First-principles data

RPBE//rev-vdW-DF2 predicts that the reaction 1/3 Ru3(CO)12(g) + 4 N2O(g) → Ru(s) + 4 CO2(g) + 4 N2(g) (remark: this method missed its lab check, putting depositions too far uphill) has a reaction energy from total electronic energies of -11.07 eV, a Gibbs free energy of reaction at 200 °C and 1 bar partial pressure of each gas of -13.53 eV, a Gibbs free energy of reaction at 300 °C and 1 bar partial pressure of each gas of -14.01 eV and a Gibbs free energy of reaction at 400 °C and 1 bar partial pressure of each gas of -14.49 eV.
RPBE//rev-vdW-DF2 gives the reaction 1/2 [CoCl2]2(g) + 3 SiH3N(CH3)2(g) → CoSi2(s) + 3 CH3NCH2(g) + SiCl2(g) + 6 H2(g) (remark: this method missed its lab check, putting depositions too far uphill) a reaction energy from total electronic energies of 1.83 eV, a Gibbs free energy of reaction at 200 °C and 1 bar partial pressure of each gas of -2.60 eV, a Gibbs free energy of reaction at 300 °C and 1 bar partial pressure of each gas of -3.36 eV and a Gibbs free energy of reaction at 400 °C and 1 bar partial pressure of each gas of -4.14 eV.
optB88-vdW//rev-vdW-DF2 predicts that solid rhodium formation via Rh(CH₂CHCH₂)₃(g) + 3/2 CH₃CH(CH₃)OH(g) → Rh(s) + 3/2 CH₃C(CH₃)O(g) + 3 CH₃CHCH₂(g) (remark: this method missed its lab check, putting depositions too far uphill) has a reaction energy from total electronic energies of -0.92 eV, a Gibbs free energy of reaction at 200 °C and 1 bar partial pressure of each gas of -2.98 eV, a Gibbs free energy of reaction at 300 °C and 1 bar partial pressure of each gas of -3.38 eV and a Gibbs free energy of reaction at 400 °C and 1 bar partial pressure of each gas of -3.77 eV.
r2SCAN+rVV10//rev-vdW-DF2 predicts that the reaction Ir(CH2CHCHCH2)Cp(g) + 9 (CH3)2NNH2(g) → Ir(s) + 9 CH3NCH2(g) + 9 HCN(g) + 29/2 H2(g) (remark: this method missed its lab check, putting depositions too far uphill) has a reaction energy from total electronic energies of 17.27 eV, a Gibbs free energy of reaction at 200 °C and 1 bar partial pressure of each gas of -2.63 eV, a Gibbs free energy of reaction at 300 °C and 1 bar partial pressure of each gas of -5.90 eV and a Gibbs free energy of reaction at 400 °C and 1 bar partial pressure of each gas of -9.22 eV.
r2SCAN+rVV10//rev-vdW-DF2 predicts that the reaction MoH2(EtCp)2(g) + 2 (CH3)3CNH2(g) → Mo(s) + 2 CH3CN(g) + 9 C2H4(g) (remark: this method missed its lab check, putting depositions too far uphill) has a reaction energy from total electronic energies of 9.66 eV, a Gibbs free energy of reaction at 200 °C and 1 bar partial pressure of each gas of 2.49 eV, a Gibbs free energy of reaction at 300 °C and 1 bar partial pressure of each gas of 1.14 eV and a Gibbs free energy of reaction at 400 °C and 1 bar partial pressure of each gas of -0.19 eV.
r2SCAN+rVV10//rev-vdW-DF2 predicts that the reaction Ti(N(CH3)2)4(g) + 2 SiH3CH3(g) → TiSi2(s) + 4 CH3NCH2(g) + 4 H2(g) + 2 CH4(g) (remark: this method missed its lab check, putting depositions too far uphill) has a reaction energy from total electronic energies of 4.73 eV, a Gibbs free energy of reaction at 200 °C and 1 bar partial pressure of each gas of -0.17 eV, a Gibbs free energy of reaction at 300 °C and 1 bar partial pressure of each gas of -1.05 eV and a Gibbs free energy of reaction at 400 °C and 1 bar partial pressure of each gas of -1.94 eV.